First-principles data

Q: What does r2SCAN+rVV10 give for BiNp2Rb3Te6 [C2/m]?
A: The Bi–Te nearest-neighbor distance is 3.17 Å, the Np–Te nearest-neighbor distance is 3.18 Å and the Rb–Te nearest-neighbor distance is 3.63 Å.

Task: estimate the r²SCAN result for Ru2Si4Zr3 [C2/m].
Answer: EFG tensor eigenvalue Vzz for Ru 5.10 ×10²¹ V/m², asymmetry parameter of the electric field gradient at Ru 0.58, magnitude of CQ(Ru) 56.7 MHz and Ru NQR frequency ν_NQR (highest line) 16.1 MHz